First-principles data

gaseous ZrCl3(NSi2H6), name: trichloro(disilylamido)zirconium by ωB97X-D3(BJ) => widest angle at zirconium between Zr–Cl and Zr–N bonds 112 °
gaseous ZrCl3(NHMe)⁻, doublet, anion of: trichloro(methylamido)zirconium by ωB97X-D3(BJ) => widest angle at zirconium between Zr–Cl and Zr–N bonds 127 °